First-principles data

crystal  symmetry  case  functional  remark  result
Pt2PdAl  Fmmm, orthorhombic  neutral Pd-on-Pt antisite defect (12-fold site), 32-atom supercell, elemental reference states  DFT-HSE06  doubtful: it includes the strain energy of another functional's geometry  E_form 0.09 eV
HgGeSe  Pmn21, orthorhombic  (100) surface plane, slab thickness = 11.6 Å  DFT-HSE06  -  calculated lowest direct band-gap energy E_dir 0.743 eV
A15 Ta3Au  Pm-3n  Ag substituting for Ta, 1 in 24  DFT-r2SCAN  -  cell parameter a 5.213 Å; average distance from the dopant site to its 14 nearest neighbors 3.037 Å; volume change per atom -0.177 %
GdYCuO4  Cmcm, orthorhombic  -  PBEsol+SOC  -  density of states within about 0.4 eV of the Fermi energy 0.141 states/eV per atom; highest spin moment of any atom 6.727 Bohr magnetons; largest single-atom μ_orb (magnitude) 0.018 Bohr magnetons
Sc3RhAu2  P4/mmm, tetragonal  (101) surface plane, slab thickness = 9.4 Å  DFT-PBEsol  -  work function Φ 3.56 eV
Ir4PtAl5  P4/mmm, tetragonal  -  DFT-PBEsol  -  elastic stiffness c33 270.5 GPa; elastic stiffness c44 118.5 GPa; Poisson's ratio (Hill) 0.313; longitudinal sound velocity v_l (polycrystalline) 5.240 km/s; transverse wave speed c_T in a polycrystalline solid 2.736 km/s; θ_D from elastic constants 381.8 K
rhombohedral lithium metaniobate  R3c, rhombohedral  Br on the O site, 1/24 substitution  DFT-HSE06  doubtful: the run may have ended in a false, metastable or unconverged electronic or spin state  substitution energy 5.23 eV
Sn4PtS10  P-3m1, trigonal  neutral Sn vacancy (site 2 of 2), 45-atom supercell, elemental reference states  optB88-vdW  doubtful: it includes the strain energy of another functional's geometry  E_form 2.62 eV